Computed values

Interstitial Ag in diamond cubic Si in Fd-3m (charge +1) was studied in r2SCAN meta-GGA, where its Ag–Si distance to the 4 nearest Si neighbors equals 2.49 angstrom, its Ag–Si bond-stretching force constant (4 nearest Si neighbours) equals 4.6 eV/Å², its silver–silicon separation for the 5th to 10th closest neighbouring silicon atoms equals 2.78 angstrom and its k_stretch(Ag–Si) for the 5th–10th nearest Si equals 1.7 eV/Å².
H interstitial in amorphous In-Ga-Zn-O (In:Ga:Zn = 1:2:1) (-1 charge state, OH with O bonded to Ga (2.09 Å) and In×2 (2.13/2.48 Å), d(H···O) = 1.92 Å to the next O) was studied in r2SCAN meta-GGA (remark: a learned potential made the glass; this method's wavenumbers just missed their lab check), where its O-H stretching frequency in the harmonic approximation equals 3725 cm-1, its length of the O–H bond equals 0.964 angstrom and its net Bader charge of H equals 0.56 e.
gaseous Ni(CO)3(PF3) (name: tricarbonyl(trifluorophosphine)nickel) was studied in r2SCAN-D4//ωB97X-D3(BJ) (remark: not checked against measurements; the double hybrid and the other functionals disagree), where its vertical ionisation energy (VIE) equals 9.11 eV and its adiabatic ionization potential equals 8.77 eV.
Within harmonic transition-state theory on optB88-vdW//rev-vdW-DF2, the elementary step MoO((CH3)3CN)* → Mo((CH3)3CN)* + O* over Mo(110) (remark: the same calculation in rev-vdW-DF2 missed its lab check on barriers; a ligand is bound by another atom than usual; the saddle has no imaginary mode on a rigid slab; the barrier may be too low, as DFT didn't follow the whole path; an earlier saddle may be higher) is found to have a log10 of the forward rate constant in s⁻¹ at 200 °C of 8.5, a log10 of the forward rate constant in s⁻¹ at 300 °C of 9.4 and a log10 of the forward rate constant in s⁻¹ at 400 °C of 10.0.
polar orthorhombic ZrO2 with Ti substituting for 6.25% of the cations ((001) film, -2% biaxial strain, Zr30Ti2O64 SQS cell, homogeneous polarization switching via the tetragonal phase) was studied in DFT (PBEsol) (remark: not checked against measurements), where its polarisation switching barrier equals 44.2 meV per formula unit, its reaction energy of polarization switching, E_final − E_initial, without dopant rearrangement equals 2.5 meV per formula unit and its spontaneous polarization Ps (half the switched charge along c) equals 62.0 μC cm⁻².
the gas-phase dissociative electron attachment e⁻ + GaMeI2 → GaI2⁻ + CH3 was studied in B2GP-PLYP-D3(BJ)//ωB97X-D3(BJ) (remark: not checked against measurements), where its thermochemical threshold at 0 K equals -0.17 eV.
Within PBEsol + Boltzmann transport with a constant relaxation time, tetragonal HfCd in P4/nmm (r2SCAN-relaxed structure) (remark: the same calculation in r2SCAN missed its lab check on Hall coefficients for a constant mean free path; a component's sign depends on the scattering that is assumed) is found to have an ordinary Hall coefficient R0 at 295 K in a weak field parallel to a (negative for electron-like carriers) of 4.84 ×10⁻¹⁰ m³/C, an ordinary Hall coefficient R0 in the low-field limit (T = 295 K, H ∥ c, negative for electrons) of 0.437 ×10⁻¹⁰ m³/C and an orientationally averaged weak-field ordinary Hall coefficient at 295 K of 3.37 ×10⁻¹⁰ m³/C.
the dissociation of adsorbed CCCCC into adsorbed CCC and C2 on the Si-terminated NiSi2(111) surface was studied in harmonic transition-state theory on optB88-vdW//rev-vdW-DF2 (remark: the same calculation in rev-vdW-DF2 missed its lab check on barriers; the surface itself rearranges), where its log10 of the forward rate constant in s⁻¹ at 200 °C equals 1.6, its log10 of the forward rate constant in s⁻¹ at 300 °C equals 3.4, its log10 of the forward rate constant in s⁻¹ at 400 °C equals 4.7 and its base-10 logarithm of the per-site reverse rate constant in s⁻¹ at 300 °C and unit coverages equals 8.2.
Within r2SCAN+rVV10, isopropoxodimethylaluminium adsorbed on a full inhibitor layer of bis(dimethylamino)dimethylsilane (bound by SiMe2(NMe2)2 + H* → SiC4H12N* + C2H7N; 1.8 per nm²) on amorphous Al2O3 film surface with an areal OH density of 7.2/nm² (supercell area of 1.11 nm²) (remark: not checked against measurements; one patch of a glass that a learned potential made; the slab has a lower form) is found to have a molecular adsorption energy, E(surface + molecule) − E(surface) − E(molecule) of -1.96 eV.
TiI4/TiN(100) with mixed N/Ti termination was studied in RPBE//rev-vdW-DF2 (remark: the same calculation in rev-vdW-DF2 missed its lab check on binding energies; an adsorbed state has a lower form, perhaps behind a barrier), where its harmonic Gibbs free energy of adsorption at 10 Pa and 200 °C equals 0.63 eV, its harmonic Gibbs free energy of adsorption at 10 Pa and 300 °C equals 0.90 eV and its harmonic Gibbs free energy of adsorption at 10 Pa and 400 °C equals 1.16 eV.
Within PBEsol ΔSCF on r2SCAN+rVV10 geometries, a C atom (in C6H15NSi; bonded to H, N and 2 C; one of 2 alike) of reacted SiH3(NiPr2) (split into C6H16NSi (on W) and H (on W)) on adsorbate-free W (110) facet (adsorption density 0.88 nm⁻²) (remark: not checked against measurements; other products may be lower) is found to have a core-level C 1s binding-energy shift (relative to C bonded to H, N and 2 C in gaseous SiH3(NiPr2), after adding the adsorbate-free surface's work function) of -0.74 eV.
The H–Al complex (H_i–Al_Ga) in monoclinic InGaZnO4 in P2/m (ordered rows of Ga and Zn, defect charge +1, C1 (pseudo-Cs) symmetry) was studied in PBEsol at r2SCAN's lattice, where its H-O bond distance at the defect site equals 0.986 angstrom, its H...O separation between the hydrogen of the defect and the closest acceptor it points towards equals 2.078 angstrom and its mean Al–O distance (defect Al to 3 O neighbours) equals 1.827 angstrom.
the V/o-Hf0.5Zr0.5O2/V stack in short circuit ((001)-oriented Pca2_1 film, (110)-oriented metal) (8 cation planes thick, ordered alloy, bcc V strained to fit the film, abrupt single-domain model, polarization counted from cubic fluorite, at the interface that the polarization points toward) was studied in r2SCAN+rVV10 (remark: not checked against measurements; the film reconstructed here), where its areal number density of film O to electrode V contacts equals 18.9 per nm², its shortest O(film)–V(electrode) distance equals 1.93 angstrom, its average O(film)–V(electrode) contact distance equals 2.08 angstrom, its areal number density of film Zr to electrode V contacts equals 17.7 per nm², its shortest Zr(film)–V(electrode) distance equals 2.63 angstrom and its average Zr(film)–V(electrode) contact distance equals 3.22 angstrom.
Li on Al's site in wurtzite AlN in P63mc (charge -2) was studied in HSE06 hybrid DFT, where its Li–N distance to the 3 nearest N neighbors equals 2.01 angstrom, its Li–N bond-stretching force constant (3 nearest N neighbours) equals 2.0 eV/Å², its 4th shortest Li–N interatomic distance equals 2.05 angstrom and its bond-stretching force constant k between Li and its 4th closest N atom equals 1.2 eV/Å².
Within r2SCAN+rVV10//rev-vdW-DF2, CCHCH2CCCH2CH2CHO_ads on iridium (211) (remark: the same calculation in rev-vdW-DF2 missed its lab check) is found to have a formation energy referenced to gas-phase CH4, H2O and H2 of 6.77 eV.
Within r2SCAN meta-GGA, the (30-31)[1-210] symmetric tilt grain boundary in hcp Re (remark: not checked against measurements; may depend on the cell's size) is found to have a separation work of 5.32 J m⁻².